crystal & system & method & remark & result \\
\hline
bare Ru(0001) slab & reaction [C2H3O2]* + Hf(NEtMe)4 → NEtMe* + [C2H3O2]Hf(NEtMe)3* (Hf(NEtMe)4 = tetrakis(ethylmethylamido)hafnium) at a full inhibitor layer of acetic acid (bound by AcOH → C2H3O2* + ½ H2; 7.6 per nm²), less one molecule per cell,, 1.57 nm² supercell, gas pressure 10 Pa & transition-state theory on optB88-vdW//r²SCAN+rVV10 & not checked against measurements; from a constrained structure, not a true saddle; the final products' energy is unknown; with estimated vibrations & log10 of the net rate per site in s⁻¹, ignoring competing reactions (150 °C) -32.3; log10 of the net rate per site in s⁻¹, ignoring competing reactions (250 °C) -27.4; log10 of the net rate per site in s⁻¹, ignoring competing reactions (350 °C) -24.1 \\
gas-phase dissociation SnMe3F⁺ → SnMe3 + F⁺ & - & ωB97M-V//ωB97X-D3(BJ) & not checked against measurements & dissociation energy at 0 K 13.54 eV \\